RuAl [Pm-3m], free-standing 0.75 nm thick (100) film, 5 atomic layers, both faces Al-terminated, with 5.6 H atoms/nm² adsorbed in an ordered layer on the top face, 300 K, current along [010] by RPBE on rescaled r2SCAN geometries (remark: not checked against measurements) → width-normalized ballistic conductance 4.79 G₀/nm, G_ballistic/A 0.492 ×10¹⁵ S/m², per-area ballistic conductance ratio (G/A)/(G/A)_bulk 0.396, bulk-normalized conductivity (CRTA, same τ as bulk) 0.374, ballistic conductance normalized to the clean-film value in the same crystallographic direction 1.01
niobium arsenide [I4₁md, no. 109], self-supporting film (orientation (001), thickness 1.18 nm), non-symmetric slab, 8 layers of atoms, niobium-terminated upper face decorated with ordered fluorine adatoms (8.3 nm⁻²), at 300 K, current parallel to the more resistive <100> axis in the film plane by r²SCAN (remark: not checked against measurements) → Sharvin conductance per unit width with E_F shifted by -0.2 eV 4.25 G₀/nm, Sharvin conductance per unit width with E_F shifted by -0.1 eV 3.67 G₀/nm, Sharvin conductance per unit width with E_F shifted by +0.1 eV 2.66 G₀/nm, Sharvin conductance per unit width with E_F shifted by +0.2 eV 1.49 G₀/nm
copper [Fm3̄m, no. 225], self-supporting film (orientation (110), thickness 0.25 nm), 2-atomic-layer film with current flowing along [11̄0] at 300 K by RPBE on rescaled r2SCAN geometries (remark: not checked against measurements) → Sharvin conductance per unit width with E_F shifted by -0.2 eV 3.96 G₀/nm, Sharvin conductance per unit width with E_F shifted by -0.1 eV 4.25 G₀/nm, Sharvin conductance per unit width with E_F shifted by +0.1 eV 4.63 G₀/nm, Sharvin conductance per unit width with E_F shifted by +0.2 eV 4.80 G₀/nm
Ag [Fm-3m], free-standing 1.85 nm thick (100) film, 9 atomic layers, 300 K, current along [011] by PBEsol on rescaled r2SCAN geometries (remark: not checked against measurements) → width-normalized ballistic conductance 20.8 G₀/nm, G_ballistic/A 0.885 ×10¹⁵ S/m², per-area ballistic conductance ratio (G/A)/(G/A)_bulk 0.957, bulk-normalized conductivity (CRTA, same τ as bulk) 0.896
zirconium nitride [Fm3̄m, no. 225], self-supporting film (orientation (111), thickness 1.19 nm), thickness 9 atomic layers, two Zr-terminated surfaces, T = 300 K, I ∥ [101̄] by r²SCAN (remark: not checked against measurements; magnetic here, unlike the bulk, perhaps spuriously) → width-normalized ballistic conductance 8.93 G₀/nm, G_ballistic/A 0.581 ×10¹⁵ S/m², per-area ballistic conductance ratio (G/A)/(G/A)_bulk 0.515, bulk-normalized conductivity (CRTA, same τ as bulk) 0.213, relative contribution of the majority spin channel to the total ballistic conductance 36 %
tantalum nitride [P6̄m2, no. 187], self-supporting film (orientation (112̄0), thickness 0.73 nm), 5-atomic-layer film with current flowing along [11̄00] at 300 K by RPBE on rescaled r2SCAN geometries (remark: not checked against measurements; functionals differ widely on its moments; very sensitive to the Fermi level) → width-normalized ballistic conductance 1.10 G₀/nm, G_ballistic/A 0.115 ×10¹⁵ S/m², per-area ballistic conductance ratio (G/A)/(G/A)_bulk 2.78, bulk-normalized conductivity (CRTA, same τ as bulk) 0.795, relative contribution of the higher-conductance spin channel to the ballistic conductance 50 %
Al [Fm-3m], free-standing 0.4 nm thick (100) film, 2 atomic layers, 300 K, current along [011] by r²SCAN (remark: not checked against measurements) → Sharvin conductance per unit width with E_F shifted by -0.2 eV 8.56 G₀/nm, Sharvin conductance per unit width with E_F shifted by -0.1 eV 8.59 G₀/nm, Sharvin conductance per unit width with E_F shifted by +0.1 eV 8.66 G₀/nm, Sharvin conductance per unit width with E_F shifted by +0.2 eV 8.67 G₀/nm
Mo [Im-3m], free-standing 0.67 nm thick (110) film, 3 atomic layers, with 7.1 F atoms/nm² adsorbed in an ordered layer on the top face, 300 K, current along [1-1-1] by r²SCAN (remark: not checked against measurements) → Sharvin conductance per unit width with E_F shifted by -0.2 eV 10.3 G₀/nm, Sharvin conductance per unit width with E_F shifted by -0.1 eV 8.57 G₀/nm, Sharvin conductance per unit width with E_F shifted by +0.1 eV 8.71 G₀/nm, Sharvin conductance per unit width with E_F shifted by +0.2 eV 9.96 G₀/nm
molybdenum disilicide [I4/mmm, no. 139], self-supporting film (orientation (001), thickness 0.78 nm), conduction along [010] at 300 K, slab of 6 atomic layers cleaved to leave Si 1.29 Å above the underlying Mo plane on each face, ordered array of 9.7 N adatoms per nm² on the upper face by PBEsol on rescaled r2SCAN geometries (remark: not checked against measurements) → Sharvin conductance per unit width with E_F shifted by -0.2 eV 2.72 G₀/nm, Sharvin conductance per unit width with E_F shifted by -0.1 eV 4.11 G₀/nm, Sharvin conductance per unit width with E_F shifted by +0.1 eV 6.38 G₀/nm, Sharvin conductance per unit width with E_F shifted by +0.2 eV 6.19 G₀/nm
PtAl [P2₁3, no. 198], self-supporting film (orientation (111), thickness 1.13 nm), 16 atomic layers thick, inequivalent surfaces, Pt termination on top, cleaved 0.87 Å above the next Al plane, current in the [101̄] direction at 300 K by PBEsol on rescaled r2SCAN geometries (remark: not checked against measurements) → width-normalized ballistic conductance 3.13 G₀/nm, G_ballistic/A 0.216 ×10¹⁵ S/m², per-area ballistic conductance ratio (G/A)/(G/A)_bulk 1.07, bulk-normalized conductivity (CRTA, same τ as bulk) 0.574
cobalt disilicide [Fm3̄m, no. 225], self-supporting film (orientation (111), thickness 1.12 nm), [12̄1] transport at 300 K, 11-atomic-layer slab with two Si-terminated surfaces, each cleaved 1.53 Å above the underlying Si layer by RPBE on rescaled r2SCAN geometries (remark: not checked against measurements) → Sharvin conductance per unit width with E_F shifted by -0.2 eV 11.4 G₀/nm, Sharvin conductance per unit width with E_F shifted by -0.1 eV 10.3 G₀/nm, Sharvin conductance per unit width with E_F shifted by +0.1 eV 10.2 G₀/nm, Sharvin conductance per unit width with E_F shifted by +0.2 eV 9.97 G₀/nm
IrAl [Pm-3m], free-standing 1.06 nm thick (110) film, 5 atomic layers, with 7.9 O atoms/nm² adsorbed in an ordered layer on the top face, 300 K, current along [001] by PBEsol on rescaled r2SCAN geometries (remark: not checked against measurements) → width-normalized ballistic conductance 10.2 G₀/nm, G_ballistic/A 0.747 ×10¹⁵ S/m², per-area ballistic conductance ratio (G/A)/(G/A)_bulk 2.18, bulk-normalized conductivity (CRTA, same τ as bulk) 2.22, ballistic conductance normalized to the clean-film value in the same crystallographic direction 0.932
nickel disilicide [Fm3̄m, no. 225], self-supporting film (orientation (111), thickness 1.24 nm), conduction along [101̄] at 300 K, slab of 12 atomic layers cleaved to leave Si 0.78 Å above the underlying Ni plane on each face, ordered array of 8 H adatoms per nm² on the upper face by PBEsol on rescaled r2SCAN geometries (remark: not checked against measurements) → Sharvin conductance per unit width with E_F shifted by -0.2 eV 7.76 G₀/nm, Sharvin conductance per unit width with E_F shifted by -0.1 eV 7.50 G₀/nm, Sharvin conductance per unit width with E_F shifted by +0.1 eV 8.73 G₀/nm, Sharvin conductance per unit width with E_F shifted by +0.2 eV 8.84 G₀/nm
ruthenium [P6₃/mmc, no. 194], self-supporting film (orientation (0001), thickness 1.49 nm), 7-atomic-layer film with current flowing along [112̄0] at 300 K by PBEsol on rescaled r2SCAN geometries (remark: not checked against measurements) → Sharvin conductance per unit width with E_F shifted by -0.2 eV 29.6 G₀/nm, Sharvin conductance per unit width with E_F shifted by -0.1 eV 31.4 G₀/nm, Sharvin conductance per unit width with E_F shifted by +0.1 eV 29.8 G₀/nm, Sharvin conductance per unit width with E_F shifted by +0.2 eV 30.0 G₀/nm
Rh [Fm-3m], free-standing 0.88 nm thick (111) film, 4 atomic layers, 300 K, current along [10-1] by RPBE on rescaled r2SCAN geometries (remark: not checked against measurements) → width-normalized ballistic conductance 21.2 G₀/nm, G_ballistic/A 1.84 ×10¹⁵ S/m², per-area ballistic conductance ratio (G/A)/(G/A)_bulk 0.815, bulk-normalized conductivity (CRTA, same τ as bulk) 0.702
scandium trialuminide [Pm3̄m, no. 221], self-supporting film (orientation (100), thickness 1.02 nm), thickness 5 atomic layers, two Al-terminated surfaces, plus an ordered top-side F adlayer, areal density 6 at./nm², T = 300 K, I ∥ [010] by RPBE on rescaled r2SCAN geometries (remark: not checked against measurements) → width-normalized ballistic conductance 5.64 G₀/nm, G_ballistic/A 0.422 ×10¹⁵ S/m², per-area ballistic conductance ratio (G/A)/(G/A)_bulk 0.736, bulk-normalized conductivity (CRTA, same τ as bulk) 0.487, ballistic conductance normalized to the clean-film value in the same crystallographic direction 0.784
Mo3Al [Pm-3n], free-standing 0.19 nm thick (100) film, 1 atomic layer, both faces Al/Mo-terminated, 300 K, current along the less conductive in-plane <100> axis by RPBE on rescaled r2SCAN geometries (remark: not checked against measurements; functionals differ widely on its moments; very sensitive to the Fermi level) → Sharvin conductance per unit width with E_F shifted by -0.2 eV 1.50 G₀/nm, Sharvin conductance per unit width with E_F shifted by -0.1 eV 1.55 G₀/nm, Sharvin conductance per unit width with E_F shifted by +0.1 eV 2.91 G₀/nm, Sharvin conductance per unit width with E_F shifted by +0.2 eV 4.20 G₀/nm
VSi2 [P6222], free-standing 0.63 nm thick (0001) film, 3 atomic layers, 300 K, current along [11-20] by PBEsol on rescaled r2SCAN geometries (remark: not checked against measurements) → Sharvin conductance per unit width with E_F shifted by -0.2 eV 3.99 G₀/nm, Sharvin conductance per unit width with E_F shifted by -0.1 eV 3.58 G₀/nm, Sharvin conductance per unit width with E_F shifted by +0.1 eV 4.12 G₀/nm, Sharvin conductance per unit width with E_F shifted by +0.2 eV 4.80 G₀/nm
titanium monosilicide [Pnma, no. 62], self-supporting film (orientation (010), thickness 0.54 nm), 3-atomic-layer film with current flowing along [100] at 300 K by r²SCAN (remark: not checked against measurements) → width-normalized ballistic conductance 1.40 G₀/nm, G_ballistic/A 0.199 ×10¹⁵ S/m², per-area ballistic conductance ratio (G/A)/(G/A)_bulk 0.832, bulk-normalized conductivity (CRTA, same τ as bulk) 0.547
NbP [I41md], free-standing 0.66 nm thick (112) film, 6 atomic layers, unlike faces with the top one Nb-terminated, 300 K, current along [11-1] by PBEsol + non-self-consistent spin-orbit coupling on rescaled r2SCAN geometries (remark: not checked against measurements; functionals differ widely on its moments) → Sharvin conductance per unit width with E_F shifted by -0.2 eV 3.14 G₀/nm, Sharvin conductance per unit width with E_F shifted by -0.1 eV 3.79 G₀/nm, Sharvin conductance per unit width with E_F shifted by +0.1 eV 2.82 G₀/nm, Sharvin conductance per unit width with E_F shifted by +0.2 eV 2.98 G₀/nm
rhodium aluminide [Pm3̄m, no. 221], self-supporting film (orientation (110), thickness 1.05 nm), 5 atomic layers thick, top surface covered by an ordered nitrogen overlayer at 8 atoms nm⁻², T = 300 K, current ∥ [001] by PBEsol on rescaled r2SCAN geometries (remark: not checked against measurements; functionals differ widely on its moments) → width-normalized ballistic conductance 8.42 G₀/nm, G_ballistic/A 0.621 ×10¹⁵ S/m², per-area ballistic conductance ratio (G/A)/(G/A)_bulk 1.29, bulk-normalized conductivity (CRTA, same τ as bulk) 0.935, ballistic conductance normalized to the clean-film value in the same crystallographic direction 0.922
iridium [Fm3̄m, no. 225], self-supporting film (orientation (110), thickness 1.09 nm), 8 atomic layers thick, top surface covered by an ordered oxygen overlayer at 9.5 atoms nm⁻², T = 300 K, current ∥ [11̄0] by RPBE on rescaled r2SCAN geometries (remark: not checked against measurements) → width-normalized ballistic conductance 19.5 G₀/nm, G_ballistic/A 1.38 ×10¹⁵ S/m², per-area ballistic conductance ratio (G/A)/(G/A)_bulk 0.691, bulk-normalized conductivity (CRTA, same τ as bulk) 0.417
nickel monoaluminide [Pm3̄m, no. 221], self-supporting film (orientation (100), thickness 1.29 nm), thickness 9 atomic layers, two Al-terminated surfaces, plus an ordered top-side F adlayer, areal density 6.1 at./nm², T = 300 K, I ∥ [011] by PBEsol on rescaled r2SCAN geometries (remark: not checked against measurements) → Sharvin conductance per unit width with E_F shifted by -0.2 eV 16.4 G₀/nm, Sharvin conductance per unit width with E_F shifted by -0.1 eV 16.0 G₀/nm, Sharvin conductance per unit width with E_F shifted by +0.1 eV 16.0 G₀/nm, Sharvin conductance per unit width with E_F shifted by +0.2 eV 14.7 G₀/nm
niobium disilicide [P6₂22, no. 180], self-supporting film (orientation (0001), thickness 0.66 nm), 3-atomic-layer film with current flowing along [101̄0] at 300 K by PBEsol + non-self-consistent spin-orbit coupling on rescaled r2SCAN geometries (remark: not checked against measurements) → Sharvin conductance per unit width with E_F shifted by -0.2 eV 5.14 G₀/nm, Sharvin conductance per unit width with E_F shifted by -0.1 eV 4.38 G₀/nm, Sharvin conductance per unit width with E_F shifted by +0.1 eV 4.93 G₀/nm, Sharvin conductance per unit width with E_F shifted by +0.2 eV 4.70 G₀/nm
copper dialuminide [I4/mcm, no. 140], self-supporting film (orientation (101), thickness 0.37 nm), 6 atomic layers thick, terminated on each side by Al 0.34 Å above the next Cu plane before relaxation, current in the [010] direction at 300 K by RPBE on rescaled r2SCAN geometries (remark: not checked against measurements) → Sharvin conductance per unit width with E_F shifted by -0.2 eV 4.92 G₀/nm, Sharvin conductance per unit width with E_F shifted by -0.1 eV 4.58 G₀/nm, Sharvin conductance per unit width with E_F shifted by +0.1 eV 4.24 G₀/nm, Sharvin conductance per unit width with E_F shifted by +0.2 eV 3.86 G₀/nm
tungsten carbide [P6̄m2, no. 187], self-supporting film (orientation (101̄0), thickness 1.77 nm), 14 atomic layers thick, inequivalent surfaces, C termination on top, current in the [0001] direction at 300 K by RPBE on rescaled r2SCAN geometries (remark: not checked against measurements; functionals differ widely on its moments) → width-normalized ballistic conductance 11.4 G₀/nm, G_ballistic/A 0.497 ×10¹⁵ S/m², per-area ballistic conductance ratio (G/A)/(G/A)_bulk 2.17, bulk-normalized conductivity (CRTA, same τ as bulk) 1.67, relative contribution of the higher-conductance spin channel to the ballistic conductance 50 %
osmium [P6₃/mmc, no. 194], self-supporting film (orientation (101̄0), thickness 0.71 nm), thickness 6 atomic layers, two Os-terminated surfaces, each cut 0.79 Å above the underlying layer, T = 300 K, I ∥ [12̄10] by r²SCAN (remark: not checked against measurements; magnetic here, unlike the bulk, perhaps spuriously; functionals differ widely on its moments) → width-normalized ballistic conductance 15.0 G₀/nm, G_ballistic/A 1.63 ×10¹⁵ S/m², per-area ballistic conductance ratio (G/A)/(G/A)_bulk 1.39, bulk-normalized conductivity (CRTA, same τ as bulk) 0.958, relative contribution of the majority spin channel to the total ballistic conductance 45 %
iridium monosilicide [Pnma, no. 62], self-supporting film (orientation (001), thickness 0.63 nm), 8 atomic layers thick, terminated on each side by Si 0.89 Å above the next Ir plane before relaxation, current in the [010] direction at 300 K by RPBE on rescaled r2SCAN geometries (remark: not checked against measurements) → Sharvin conductance per unit width with E_F shifted by -0.2 eV 5.84 G₀/nm, Sharvin conductance per unit width with E_F shifted by -0.1 eV 3.66 G₀/nm, Sharvin conductance per unit width with E_F shifted by +0.1 eV 5.39 G₀/nm, Sharvin conductance per unit width with E_F shifted by +0.2 eV 5.74 G₀/nm
tungsten [Im3̄m, no. 229], self-supporting film (orientation (100), thickness 3.01 nm), 19-atomic-layer film with current flowing along [001] at 300 K by PBEsol + non-self-consistent spin-orbit coupling on rescaled r2SCAN geometries (remark: not checked against measurements) → width-normalized ballistic conductance 22.9 G₀/nm, G_ballistic/A 0.591 ×10¹⁵ S/m², per-area ballistic conductance ratio (G/A)/(G/A)_bulk 0.664, bulk-normalized conductivity (CRTA, same τ as bulk) 0.376
TiN [Fm-3m], free-standing 2.99 nm thick (110) film, 20 atomic layers, 300 K, current along [001] by PBEsol on rescaled r2SCAN geometries (remark: not checked against measurements) → width-normalized ballistic conductance 39.2 G₀/nm, G_ballistic/A 1.02 ×10¹⁵ S/m², per-area ballistic conductance ratio (G/A)/(G/A)_bulk 0.900, bulk-normalized conductivity (CRTA, same τ as bulk) 0.798
platinum [Fm3̄m, no. 225], self-supporting film (orientation (100), thickness 1.76 nm), 9-atomic-layer film with current flowing along [011] at 300 K by PBEsol + non-self-consistent spin-orbit coupling (remark: not checked against measurements) → width-normalized ballistic conductance 30.9 G₀/nm, G_ballistic/A 1.36 ×10¹⁵ S/m², per-area ballistic conductance ratio (G/A)/(G/A)_bulk 0.769, bulk-normalized conductivity (CRTA, same τ as bulk) 0.561
cobalt [Fm3̄m, no. 225], self-supporting film (orientation (100), thickness 1.73 nm), 10-atomic-layer film with current flowing along [011] at 300 K by r2SCAN on rescaled PBEsol geometries (remark: not checked against measurements) → Sharvin conductance per unit width with E_F shifted by -0.2 eV 28.3 G₀/nm, Sharvin conductance per unit width with E_F shifted by -0.1 eV 27.9 G₀/nm, Sharvin conductance per unit width with E_F shifted by +0.1 eV 28.6 G₀/nm, Sharvin conductance per unit width with E_F shifted by +0.2 eV 29.5 G₀/nm